Simulation summary

| Formula | Symmetry | System | Functional | Calculated Eg [eV] | observed |
|---|---|---|---|---|---|
| TlPbI3 | Cmcm | (110) surface, 4.4 Å film | DFT-PBEsol | 1.67 | bulk TlPbI3 (Cmcm): band gap 2.3 eV |
| indium aluminum phosphide (InAlP2) | P3m1 | (11-20) surface, 4.0 Å film | DFT-HSE06 | 2.83 | Al0.5In0.5P (alloy, F-43m): smallest direct gap 2.61 eV (film, 6e+17 carriers per cm³, p-type cladding layer in laser structure, photoreflectance) |